Calculated properties

With rev-vdW-DF2, we obtain for WF<sub>6</sub> adsorbed on the silicon-terminated (112) face of tetragonal WSi<sub>2</sub> already covered with 14.5 fluorine atoms per square nanometer (1.24 nm² surface supercell) (remark: this method missed its lab check on clean surfaces; the surface itself rearranges; the layer rearranges into a lower form than its reference; may include a further rebuilding of the surface; it binds differently on the clean surface) an adsorption energy difference from the bare surface (positive if weaker) of 0.59 eV.
Calculations on a nearest-neighbor Li<sub>Al</sub>–Sc<sub>Al</sub> pair in AlN (aluminium nitride) (charge +1, spin 3/2, about Cs symmetry, nucleus: Al with 4 N at 1.85 to 1.91 Å, 1.91 Å from the atom with the most spin, mean of 2 alike) with DD-PBE0 on HSE06 geometries (remark: the isotropic part lacks core polarization) yield an isotropic component of the aluminum-27 hyperfine interaction of -8.75 MHz and a ²⁷Al dipolar hyperfine coupling b (A<sub>∥</sub> = a<sub>iso</sub> + 2b) of 0.44 MHz.
With BEEF-vdW on rev-vdW-DF2 geometries, we obtain for an ordered monolayer of the carboxylic acid C13H23F3O2 (R-COOH → RCOO* + H*, R = 12,12,12-trifluorododecyl, H* on a surface anion) on bare anatase TiO2(101) (3.45 molecules per nm², 2 per cell) (remark: not checked against measurements) a grafting energy per molecule from the vapour onto the ungrafted surface (favourable when negative) of -1.88 eV.
Calculations on the reaction Ni(acac)* → Ni(CH3C(O)CHC(CH2)O)* + H* on Al-terminated Ni2Al3(10-11) (acac: acetylacetonate) with rev-vdW-DF2 (remark: the barrier may be too low, as DFT didn't follow the whole path) yield a breaking C-H bond distance at the TS of 1.54 Å, an absolute value of the transition-state imaginary frequency, frozen slab of 861 cm-1, a net Bader charge of the adsorbate at the transition state of -3.69 e and a zero-point energy contribution to the forward activation barrier of -0.11 eV.
Calculations on N3≡Ga• + CH<sub>3</sub> near the polar-face Si<sub>3</sub>N<sub>4</sub>/GaN interface (Ga-face GaN(0001)/Si<sub>3</sub>N<sub>4</sub>, interface no. 1, 0.6 Å on the GaN side) with HSE06 hybrid DFT (remark: one site in one model; the site was built around H, so may be tight; a lower structure may be missing; its depth differs with its charge; not checked against measurements) yield a BE relative to a free CH<sub>3</sub> radical (positive = bound), charge state 0 initial and final of 1.51 eV and a ΔE<sub>b</sub> (positive if bound) vs. free •CH<sub>3</sub>, E<sub>F</sub> = (E<sub>VBM</sub> + E<sub>CBM</sub>)/2 of GaN of 0.46 eV.
Calculations on the band of the bend of OH bonded to two Hf (mixed with the antisymmetric Hf-O stretch of OH bonded to two Hf; symmetric Hf-O stretch of OH bonded to two Hf; the 4th highest in wavenumber of 5 such; one mode per cell) at the reacting site before the step O-H* + HfCl4 → O-HfCl3* + HCl on hydroxylated m-HfO<sub>2</sub>(001) with 7.6 bridging OH/nm² (1.1 nm² supercell) with r2SCAN+rVV10 (remark: less sure, as it couples to atoms that were held) yield a participation of the named motion in the band of 39 %.
With r2SCAN meta-GGA, we obtain for an O atom (bonded to 3 Zn; 3.28 Å from the defect) at interstitial H (charge +1; as a hydroxyl; nearest metals Zn at 2.4 Å, Zn at 2.5 Å, Zn at 2.5 Å, Ga at 3.0 Å and Zn at 3.0 Å) in amorphous Ga-Zn mixed oxide with a molar Ga-to-Zn ratio of 1:1 (remark: not checked against measurements; a learned potential made the glass; without the cell's charged background, about 0.2 eV higher per unit of positive charge; with the core hole its sign may differ) an initial-state ΔBE(O 1s) vs. the O mean in the defect-free film of -0.52 eV and an initial-state O 1s core-level shift (CLS) from the same atom's binding energy in the pristine structure of 0.04 eV.
Calculations on an O atom (neighbours Ga at 1.89 Å (which has 4 O), In at 2.22 Å (6 O), Zn at 2.25 Å (5 O), In at 2.46 Å (6 O), In at 2.54 Å (4 O); 3.01 Å from the defect) at an O vacancy (charge 0; the missing O was bonded to 1 In, 1 Ga and 1 Zn; nearest metals In at 1.8 Å, Ga at 2.5 Å, Zn at 2.6 Å, Zn at 2.7 Å and In at 3.3 Å) in amorphous In-Ga-Zn oxide (In:Ga:Zn = 3:2:1) with LAK on r2SCAN geometries (remark: such values missed their lab check; a learned potential made the glass; it may ionize in a larger cell) yield an electric quadrupole coupling constant C_Q of the O-17 nucleus of 3.40 MHz and a η (EFG) of 0.21.
Calculations on C<sub>2</sub>H<sub>2</sub> on Ru/Si-terminated RuSi(110) (CsCl type) with 14.4 Si/nm² precoverage (0.97 nm² surface supercell) with rev-vdW-DF2 (remark: the surface itself rearranges; an adsorbed state may be short-lived) yield a net atoms-in-molecules (AIM) charge of the adsorbate of -2.41 e, a Δφ on adsorption of -0.25 eV and a harmonic ν<sub>max</sub> of the adsorbate of 2972 cm-1.
With RPBE//rev-vdW-DF2, we obtain for the dissociation of adsorbed MoO<sub>2</sub>I<sub>2</sub> into adsorbed MoOI<sub>2</sub> and O on I-precovered Mo(321) (5.4 I atoms per nm²) (1.11 nm² surface supercell) (remark: the layer rearranges into a higher form than its reference, and a lower one may exist; the barrier may be far too high, as the path may not begin at the reactant's lowest pose) a transition-state energy relative to the adsorbed reactant of 0.62 eV.
With ωB97M-V/C-PCM//B3LYP-D4, we obtain for HCl-mediated Sc–O bond scission in the Sc<sub>2</sub>O<sub>3</sub> model cluster Sc(OH)<sub>2</sub>(H<sub>2</sub>O)-OSc(OH)<sub>2</sub>(H<sub>2</sub>O) in water (via initial addition of the incoming ligand to the metal, 1 M etchant as a preformed complex, 3 added explicit waters) (remark: this method missed its lab check; the metal has fewer neighbors than in many solids, so may react far more easily than its film; the metal may hold too few waters; ωB97M-V's barriers on metals are below measured ones; forms with a further bridge, which can be much lower, were left out) an activation free energy at 25 °C (largest rise from the reactants or any earlier minimum) of 48.2 kJ mol⁻¹ and a log10(k<sub>Eyring</sub>/s⁻¹) per bond at 25 °C with 1 mol/L pre-associated etchant of 4.4.
With LDA on r2SCAN+rVV10 geometries, we obtain for a freestanding GaN thin film with (0001) orientation and 6 cation layers derived from the wurtzite structure (P63mc) (2×2 supercell, 4 NH<sub>2</sub>⁻ adsorbed on the positive surface and as many H⁺ on the negative surface per 35 Å² cell) (remark: not checked against measurements; unsure, as the film's gap is nearly or fully closed in r2SCAN+rVV10; includes the effect of the field from its faces' net charge) a surface excess energy per unit area relative to the parent crystal and gaseous NH<sub>3</sub> at 0 K, averaged over both sides of 0.319 J/m^2, an energy with respect to bulk wurtzite (P63mc) and gas-phase NH<sub>3</sub> at 0 K of 58.3 meV per cation and an adsorption energy ΔE<sub>ads</sub> of NH<sub>3</sub> on the bare slab, normalized per pair of surface charges added (negative if stabilizing) of -3.183 eV.
Calculations on atomic I on Mo<sub>3</sub>Si(110), Si termination, precovered by 11.8 Si per nm² (1.35 nm² surface supercell) with RPBE//rev-vdW-DF2 (remark: the same calculation in rev-vdW-DF2 missed its lab check on clean surfaces; the surface itself rearranges) yield an adsorption energy E<sub>ads</sub> (negative = bound) of -2.15 eV and an adsorption energy difference from the bare surface (positive if weaker) of -0.13 eV.
With HSE06 hybrid DFT, we obtain for an extra carbon atom in an interstitial position near the SiO<sub>2</sub>/SiC(11-20) boundary (4H polytype) (0.7 Å into the amorphous SiO2 from interface 2, bonded to 1 C + 1 O at charge +2, bonded to 1 O + 2 Si at charge -2, Fermi level at the VBM of 4H-SiC, against graphite) (remark: one site in one model; not checked against measurements) a defect formation energy in charge state +2 of -0.58 eV.
With HSE06 hybrid DFT, we obtain for C on O's site next to Cl on O's site in beta-Ga2O3 in C2/m (charge 0, spin 1/2, on the O site with 3 Ga at a mean 1.91 Å and the O site with 4 Ga at a mean 2.01 Å, about Cs symmetry, nucleus: O with 3 Ga at 1.83 to 1.96 Å, 2.85 Å from the atom with the most spin, mean of 2 alike) (remark: this charge is never the stable one) a ¹⁷O HFC principal value A<sub>ii</sub> (lowest in magnitude) of -14.5 MHz, an intermediate-magnitude principal value of the ¹⁷O hyperfine tensor of -14.5 MHz, a principal component of A(¹⁷O) with the largest absolute value of -27.3 MHz and a core spin-polarisation contribution to A<sub>iso</sub>(¹⁷O) of 3.06 MHz.
Calculations on a 5-layer stack of InSe in AbbA BccB AbbA BccB CaaC stacking (stacking order: bottom → top, anions: uppercase) with HSE06 on r2SCAN+rVV10 geometries (remark: not checked against measurements) yield a calculated E<sub>gap</sub> of 1.43 eV.